DFT results

We ran PBEsol on Ni and found that its density of states within about 0.2 eV of the Fermi level is 1.660 states/eV per atom, its mean Fermi velocity is 2.847 10⁵ m/s, its spin polarisation near the Fermi level is -79.52 %, its shear modulus (Hill average) is 107.5 GPa, its Young's modulus (Hill average) is 278.6 GPa and its elastic constant C11 is 316.7 GPa. Experimentally, it has a shear modulus of 75.8 GPa (fcc), a Young's modulus of 199.5 GPa (293 K, unmagnetised, soft) and a C11 of 246.5 GPa (fcc).

We ran vdW-DF2 on NbTiSr₂O₆ (space group I4/m) and found that its density of states within about 0.2 eV of the Fermi level is 0.220 states/eV per atom.

We ran PBE on NbZrHfN₃ (space group P3m1) (+1% equibiaxial strain in (0001)) and found that its density of states within about 0.2 eV of the Fermi level is 0.365 states/eV per atom, its energy relative to the unstrained cell is 3.121 meV/atom and its mean in-plane stress, positive in tension is 4.245 GPa.

We ran rSCAN on RuV₂CoO₆ (space group R3) (-1% equibiaxial strain in (0001)) (remark: doubtful) and found that its density of states within about 0.2 eV of the Fermi level is 0.418 states/eV per atom, its spin polarisation near the Fermi level is 99.91 % and its largest spin moment on one atom is 2.521 μB.

When TiMoN2 (space group P-6m2) is calculated with r²SCAN, the density of states within about 0.2 eV of the Fermi level is 0.273 states/eV per atom and the mean Fermi velocity is 2.196 10⁵ m/s.

When Sb₄Bi₃Br₃ (space group C2/m) (2 GPa) is calculated with PBEsol (remark: doubtful), the density of states within about 0.2 eV of the Fermi level is 0.411 states/eV per atom.

When AgCu4Al5 (space group C2/m) is calculated with r²SCAN, the density of states within about 0.2 eV of the Fermi level is 0.206 states/eV per atom.

When a sheet of Hf3TaS6Se2 (+1.5% biaxial strain in its plane) is calculated with PBEsol, the density of states within about 0.2 eV of the Fermi level is 0.311 states/eV per atom, the energy relative to the unstrained cell is 4.546 meV/atom and the mean in-plane stress, positive in tension is 1.399 N/m.

When Sn₂Pb₂Au (space group Ccc2) (biaxially strained by +2% in the (001) plane, cell otherwise fixed) is calculated with r²SCAN, the density of states within about 0.2 eV of the Fermi level is 0.525 states/eV per atom, the energy relative to the unstrained cell is 6.780 meV/atom and the mean in-plane stress, positive in tension is 1.846 GPa.

When ordered Sn₀.₃₇₅Si₀.₁₂₅Ge₀.₅ (space group R3) (-1% equibiaxial strain in (0001)) is calculated with PBE, the density of states within about 0.2 eV of the Fermi level is 0.356 states/eV per atom, the energy relative to the unstrained cell is 1.089 meV/atom and the mean in-plane stress, positive in tension is -0.666 GPa.

We ran PBE on NiIrRu₂ (space group Pmm2) (+1.5% uniaxial deformation along [100], cell otherwise fixed) and found that its density of states within about 0.2 eV of the Fermi level is 1.278 states/eV per atom, its mean Fermi velocity is 2.944 10⁵ m/s, its energy relative to the unstrained cell is 4.304 meV/atom and its uniaxial stress, positive in tension is 6.904 GPa.

When MnFeSe2 (space group P-3m1) (-2.4% uniaxial strain along [0001], other dimensions held) is calculated with optB88-vdW (remark: doubtful), the density of states within about 0.2 eV of the Fermi level is 0.456 states/eV per atom and the spin polarisation near the Fermi level is 23.15 %.